compound & symmetry & system & theory & remark & result & experimental value \\
\hline
V3Te2 & I4/mmm & sheet, 2 layers & rVV10 & - & energy of cleavage 0.5 J m-2 & - \\
ScMn₂Al₅ & I4/mmm & - & DFT-HSE06 & - & DOS within ~0.4 eV of E_F 0.306 states/eV per atom; spin polarization ratio near the Fermi energy -25.87 %; maximum atom-resolved spin moment 3.675 μ_B & - \\
ZrNbW₂N₄ & P6̄m2 & - & r2SCAN+SOC & - & DOS within ~0.2 eV of E_F 0.197 states/eV per atom & - \\
Nb₄Ru & C2/m & - & WC & - & DOS within ~0.2 eV of E_F 0.769 states/eV per atom & - \\
MnVSb₂O₈ & Cmmm & - & DFT-HSE06 & - & maximum atom-resolved spin moment 3.699 μ_B & - \\
HgAlBSnO₆ & R3 & - & DFT-PBEsol & - & bulk modulus B 75 GPa & - \\
Ti₄BiSb₃ & R3 & - & PET-MAD-S 1.6 (machine-learned potential) & - & bulk modulus B 92 GPa & - \\
SnGe₃ & R3̄m & silicon dopant on a tin site (Si_Sn), 1 in 8 & MACE-MPA-0 (machine-learned potential) & - & substitution energy 0.1 eV & - \\
SrSeO₄ & P2₁/c & - & LAK & doubtful: it includes the strain energy of another functional's geometry & E_f -1.9 eV/atom & formation enthalpy -1143 kJ/mol (298 K) \\
CsLiHgSe₂ & I4̄m2 & - & DFT-PBEsol & - & volume per atom 28 Å³/atom & - \\
Ga₅AlP₂Sb₄ & P1 & neutral phosphorus antisite on the antimony site (P_Sb) (next to 4 Ga), 24-atom cell, from the pure elements & DFT-HSE06 & doubtful: it includes the strain energy of another functional's geometry & formation energy E_f -0.3 eV & - \\
SrAu2Ga & P63/mmc & (10-10) surface, 11.7 Å film & DFT-r2SCAN & - & mean distance to the closest neighbouring atom 2.773 Å; extent of the slab's atomic coordinates along the surface normal 10.15 Å; smallest interatomic separation 2.612 Å & - \\
Hf₄FeZn₃ & P4/mmm & neutral hafnium vacancy (V_Hf) (14-fold site), 32-atom cell & DFT-PBEsol & doubtful & total spin moment per cell 1.206 μ_B & - \\
TiV₃In₂ & Amm2 & - & AM05 & doubtful: it includes the strain energy of another functional's geometry & E_f 0.0 eV/atom & - \\
SnSi₅ & Cmc2₁ & neutral silicon vacancy (V_Si) (site 3 of 5), 36-atom cell & DFT-r2SCAN & doubtful: a label or description may not fit the structure that was computed & DOS within ~0.4 eV of E_F 0.184 states/eV per atom & - \\
HfTaAg & P4/nmm & Zr substituting for Ta, 1 in 8 & DFT-r2SCAN & - & substitution energy 0.3 eV & - \\